Simulation summary

Formula  Symmetry  System  Functional  Result  lab value
VZrO₄  C2/m, #12  fluorine-on-oxygen substitution (F_O) (site 2 of 4), x_F = 4.17%  r²SCAN  total spin moment ms of the cell 7 μ_B; largest on-site spin moment 1.570 μ_B  -
Zr2ZnIn  I4/mmm  (100) surface, 8.7 Å film  PET-OMat-S (machine-learned potential)  surface energy 1.29 J/m2  -
Ir₄SbAs₃Te₄  P1, #1  -  HSE  density 11.15 g cm⁻³; nearest-neighbor distance averaged over all atoms 2.551 angstrom; unit-cell parameter a 6.229 angstrom; unit-cell parameter b 6.230 angstrom; lattice parameter c 6.240 angstrom; average distance between As and its 4 nearest neighbours 2.541 angstrom  -
pyrite-type RuO₂  -  -  GGA-PBEsol  calculated energy gap 0.00 eV  RuO2 (phase not stated): band gap = 0 eV (metallic, no gap)
Y2OS2  P21/c  (001) surface, 13.4 Å film  GAM  ionization potential (IP) 6.05 eV  -
HgZn2S2Se  R3m  (11-20) surface, 7.9 Å film  HSE  E_vac − E_CBM 3.89 eV  -
Pd₃Ca₂  P4/mbm, #127  (101) face, thickness t = 10.7 Å  MS-PBEl  work function Φ 2.83 eV  -
Zn₄BeSe₃Te₂  Imm2, #44  -  r²SCAN  average volume per atom 23.8 Å³ per atom  -
Sn₇Pd₅  I4mm, #107  arsenic-on-tin substitution (As_Sn) (site 2 of 3), 1/21 substitution  r²SCAN+D3(BJ)  density of states within about 0.4 eV of the Fermi energy 0.368 states/eV per atom  -
Sn2Si9C  P3m1  neutral Sn vacancy (next to 4 Si), 36-atom cell  r²SCAN+SOC  density of states within about 0.4 eV of the Fermi energy 0.153 states/eV per atom  -
L12 Rh₃Sc  -  (111) face, thickness t = 4.5 Å  optB88-vdW  density of states within about 0.2 eV of the Fermi energy 1.660 states/eV per atom  -
TaCl4  C2/m  neutral Cl vacancy (site 3 of 3), 40-atom cell  rVV10  total spin moment ms of the cell 0.981 μ_B; largest on-site spin moment 0.233 μ_B  -